Computed values

r2SCAN meta-GGA gives an O atom (bonded to 1 In and 2 Zn; to 1 In and 3 Zn without the defect; 3.45 Å from the defect) at an O vacancy with one H 3.9 Å away (charge -1; as H on metal; the missing O was bonded to 2 Ga and 1 Zn; the metals nearest to the vacant site are Zn at 1.2 Å, Ga at 1.8 Å, Ga at 2.2 Å, Zn at 3.1 Å and Zn at 3.6 Å) in a-InGaZnO (In:Ga:Zn = 1:3:2) (remark: such values missed their lab check; a learned potential made the glass; metals trap two of the electrons, and in HSE06 such forms are almost never as stable as charge +1; includes a lasting rearrangement of the glass) a ¹⁷O C_Q of -5.76 MHz and an electric field gradient asymmetry parameter of 0.81.

r2SCAN meta-GGA predicts that substitutional P on the Al site at the Σ7(321)[-111] symmetric tilt grain boundary in CsCl-type RuAl (number of solute atoms per unit GB area = 3.0 nm⁻²) has a minimum P-Ru internuclear distance of 2.29 angstrom, a minimum P-Al internuclear distance of 2.74 angstrom, a Bader-analysis charge state of the phosphorus solute (negative = electrons gained) of -0.26 e and an expansion normal to the boundary relative to the clean boundary of -0.07 angstrom.

RPBE//rev-vdW-DF2 predicts that the reaction SiH3N(CH3)2* → N(CH3)2* + SiH3* on Ni-terminated δ-Ni2Si(100) (axes b < a < c) precovered with 13.4 Si per nm² (1.05 nm² cell) (remark: the surface itself rearranges; it binds differently on the clean surface) has a ΔΔE_TS (covered − clean, each vs. gas phase) of 0.74 eV.

RPBE gives O diffusion along the Σ11 (113)[1-10] symmetric tilt grain boundary in bcc Mo (remark: the same calculation in r2SCAN missed its lab check) an E_segr vs the solute in its ground-state site in bulk Mo (<0 = bound) of -2.26 eV.

RPBE on rescaled rev-vdW-DF2 geometries gives the inward H diffusion step at the TiSi(210) surface terminated by Si and Ti (axes b < c < a, the most weakly bound atom of an adsorbed layer of 10.3 H atoms/nm² (10 per cell), with the others left on the surface, from its most stable site up to 2.15 Å deep to that 2.15 to 4.3 Å deep) (remark: not checked against measurements; the saddle leads to a state with another adatom moved) an effective barrier for the overall process, ZPE not included of 0.83 eV.

RPBE on r²SCAN geometries gives one impact of a neutral 15 eV Ar atom on (100) surface of silicon, initially bare with p(2×2) buckled dimers, after addition of 13.5 fluorine atoms per square nanometer (polar angle 0°, aim offset 0.1 Å from the middle of the largest open gap between the top atoms, incoming line 1.44 Å from F (0.5 Å below top) and 0.89 Å from Si (3.5 Å below top), 0 K substrate, at the moment the projectile feels the largest force) (remark: not checked against measurements; one trajectory, not a mean) a potential energy V (zero for the slab at rest with the projectile far away) of 10.17 eV.

HSE06 hybrid DFT gives the (B_Si + Si_Hf) complex in zircon-type hafnium silicate (charge -2, spin 1/2, about Cs symmetry, nucleus: O with 1 Si at 1.60 Å and 1 Hf at 2.17 Å, 2.28 Å from the atom with the most spin) an isotropic ¹⁷O hyperfine constant A_iso of -115 MHz, an anisotropic ¹⁷O hyperfine coupling constant b (A∥ = a + 2b) of -8.24 MHz, an e²qQ/h for ¹⁷O of 2.90 MHz, an asymmetry parameter η of 0.43, an atomic spin population (Voronoi partitioning) of 0.070 electrons and an integrated s spin density inside the atomic PAW sphere of 0.013 electrons.

ωB97M-V/C-PCM//B3LYP-D4 gives H3PO4 attack on a Ge(OH)-OGeOH cluster representing GeO with Ge–O bond rupture in aqueous medium (explicit solvation by 3 further H2O, 1 mol dm⁻³ etchant, by an associative mechanism) (remark: this method missed its lab check; counts from a minimum that may not be reached; rough, as its top isn't a saddle) a Gibbs free energy barrier at 25 °C (largest rise from the reactants or any preceding minimum, including off-path minima) of 27.5 kJ mol⁻¹ and a log10 of the Eyring rate constant per bond (s⁻¹) at 25 °C and 1 M etchant of 8.0.

r²SCAN-D4/SMD//B3LYP-D4 gives the aqueous hydrolysis by water of the Ge-O bond in the germanium silicate cluster model GeF3-OSi(OH)3 (in neat water with 3 additional explicit waters, associative route) (remark: this method missed its lab check; in ωB97M-V/SMD it lies below a neighboring minimum, so is no barrier from that side) a free energy of the H-transfer transition state TS4 relative to the isolated reactants at 25 °C of -35.4 kJ mol⁻¹.

HSE06//r²SCAN+rVV10 predicts that the reaction H(surface) + HCl(g) → Cl(surface) + H2(g) on germanium (100)-(2×1) with a single hydrogen on each dimer atom, after 1.6 H per nm² are replaced by chlorine (1.28 nm² surface cell) (remark: r2SCAN+rVV10 missed its lab check on metals) has a mean differential reaction energy over the range from zero to this coverage of -0.52 eV and a mean reaction energy between 0.8 nm⁻² and this coverage of -0.53 eV.

r2SCAN meta-GGA predicts that the (Sc_Ga + F_i) complex in gallium nitride (net spin moment: 1 μB for charge 0, 0 μB for charge -1) (remark: one charge is never the lowest (negative U); this method missed its lab check) has an acceptor level (0/-) above Ev of 0.02 eV and an acceptor level (0/-) below Ec of 2.35 eV.

r²SCAN+rVV10 predicts that a regular Si-O bond near the interface of SiO2 on the polar faces of GaN (1.3 Å into the amorphous SiO2 from interface 1, the Ga face, (0001), of GaN against SiO2, total charge 0, reaction: Si-O + NH3 → Si-NH2 + H-O) (remark: one path at one site in one model; not checked against measurements) has an energy of the initial state with respect to the neutral site plus free NH3 of -1.84 eV, an ETS − E(site⁰) − E(NH3, gas) of 1.52 eV and a formation energy of the final state from the neutral site and gas-phase NH3 of -1.47 eV.

r²SCAN ΔSCF on r²SCAN+rVV10 geometries gives a C atom (bonded to H and 2 C) of intact adsorbed HfCp(NMe2)3 on pristine Ir(111) (at a coverage of 0.98/nm²) (remark: its lab check passed, but had no case like this; partly dissociated, with a bond stretched by over 18%) a C 1s BE (vs. EF, one-point calibration to experiment) of 283.78 eV.

HSE06 hybrid DFT predicts that the (Si_Hf + W_Hf) complex in monoclinic hafnium oxide in P21/c (ground-state configuration in each charge state) (remark: the supercell may bias an open shell's anisotropy; not checked against measurements) has a lowest of the three principal elastic dipole components, charge +1, Fermi level pinned to the VBM (positive = lattice dilation) of -21.7 eV, an intermediate principal double-force moment of the defect (elastic dipole, positive = expansive), charge +1, Fermi level at the top of the valence band of -3.7 eV and a largest eigenvalue of the defect force-dipole tensor at charge +1, with the Fermi level at the valence band edge (positive when the defect expands the lattice) of -2.0 eV.

DD-PBE0 on HSE06 geometries predicts that a vanadium-on-aluminum substitution in sapphire (alumina) (charge -1, spin 3/2, about C3 symmetry, nucleus: Al with 6 O at 1.86 to 1.99 Å, 3.51 Å from the atom with the most spin, mean of 3 alike) has a quadrupole coupling constant CQ(²⁷Al) of -5.31 MHz and an atomic spin population (Voronoi partitioning) of 0.003 electrons.

rev-vdW-DF2 predicts that the band of the O-H stretch of OH bonded to Si (one mode per cell) at the reacting site before the step O-SiMe3* + BCl3 → O-BCl2* + SiMe3Cl (earlier: SiMe3(NMe2) binds at O-H and loses NMe2 as HNMe2) on OH-terminated α-cristobalite SiO2(101) with 4.9 single Si-OH groups per nm² (cell area 1.6 nm²) has a mean bond distance of the stretching bonds of 0.974 angstrom.

harmonic transition-state theory on rev-vdW-DF2 gives the reaction CH3CHCH* → CH3CCH* + H* on Si-terminated Mo5Si3(110) (remark: this method missed its lab check on barriers) a log10(kf/s⁻¹) at 200 °C of 7.5, a log10(kf/s⁻¹) at 300 °C of 8.4, a log10(kf/s⁻¹) at 400 °C of 9.0 and a log10 of the backward rate constant in site⁻¹ s⁻¹ at 300 °C and unit coverages of 4.3.

collision-limit rate theory on PW6B95-D3(BJ)//ωB97X-D3(BJ) predicts that the homogeneous gas reaction in which AlHCl2 and BH3 swap ligands to yield AlH2Cl and BH2Cl (remark: not checked against measurements; no saddle was found, and the real rate may be far lower; the pair may be trapped as a complex) has a common logarithm of an upper bound on the second-order rate coefficient in cm³ molecule⁻¹ s⁻¹ at 100 °C in the infinite-pressure limit of -16.5, a common logarithm of an upper bound on the second-order rate coefficient in cm³ molecule⁻¹ s⁻¹ at 200 °C in the infinite-pressure limit of -14.9, a common logarithm of an upper bound on the second-order rate coefficient in cm³ molecule⁻¹ s⁻¹ at 300 °C in the infinite-pressure limit of -13.8 and a common logarithm of an upper bound on the second-order rate coefficient in cm³ molecule⁻¹ s⁻¹ at 400 °C in the infinite-pressure limit of -13.0.

r2SCAN meta-GGA gives an O atom (bonded to 1 Ga and 3 Zn; 3.51 Å from the defect) at an O vacancy (charge 0; the missing O was bonded to 1 Ga and 2 Zn; nearest metals Ga at 1.5 Å, Zn at 1.5 Å, Zn at 2.1 Å, Ga at 3.2 Å and Zn at 3.4 Å) in amorphous gallium zinc oxide with an atomic Ga:Zn ratio of 1:2 (remark: not checked against measurements; a learned potential made the glass; with the core hole its sign may differ) an initial-state O 1s core-level binding energy shift relative to the O average in the defect-free film of -0.10 eV and an initial-state O 1s core-level binding energy shift relative to the same atom in the defect-free structure of -0.03 eV.

r²SCAN-D4//ωB97X-D3(BJ) gives the product complex of the gas-phase ligand exchange SnCl2 + GeH4 → SnHCl + GeH3Cl (singlet) (remark: not checked against measurements) a relative enthalpy ΔH at 298 K (isolated reactants taken as zero) of 48.2 kJ mol⁻¹.

TASK predicts that N_O with added H near the a-Al2O3/a-InGaZnO4 interface (2.7 Å into the a-InGaZnO4 from interface 2) (remark: one site in one model; shallow levels aren't counted; the passivant doesn't stay bonded at the defect; a nearby site is lower; a lower state of another sort isn't counted; includes a wider rearrangement of the stack; a more oxidized form may be more stable; its depth differs with its charge) has a q(EF = E_VBM), a-InGaZnO4 of 6 e.

ωB97M-V/SMD//B3LYP-D4 predicts that Ge–O bond cleavage by F⁻ in the germanium silicate cluster model GeF3-OSi(OH)3 in aqueous solution (explicit solvation by 3 further H2O, 1 mol dm⁻³ etchant, by an associative mechanism) (remark: this method missed its lab check) has a ΔG‡ of TS4 (Ge–O bond scission) measured from the separated reactants at 25 °C of -54.8 kJ mol⁻¹ and a Gibbs free energy of the product complex relative to the separated reactants at 25 °C of -83.9 kJ mol⁻¹.

rev-vdW-DF2 gives inward diffusion of H at the stepped Rh(211) surface (the most weakly bound atom of an adsorbed layer of 15.5 H atoms/nm² (11 per cell), with the others left on the surface, from its most stable site on the surface to that up to 2.15 Å deep) (remark: not checked against measurements) an effective barrier for the overall process, ZPE not included of 0.73 eV, a zero-point energy correction to the barrier of 0.03 eV and a pre-exponential factor at 300 °C of 8.6e+12 s⁻¹.

BEEF-vdW + harmonic transition-state theory on rescaled rev-vdW-DF2 geometries and vibrations gives the inward S diffusion step at the Ti5Si3(0001) surface terminated by Si and Ti (S coverage 2.1 atoms/nm², from the most stable surface site to the most stable subsurface site up to 2.15 Å deep) (remark: not checked against measurements) a log₁₀ k (T = 200 °C, k in s⁻¹) of -20.4, a log₁₀ k (T = 300 °C, k in s⁻¹) of -14.7 and a log₁₀ k (T = 400 °C, k in s⁻¹) of -10.6.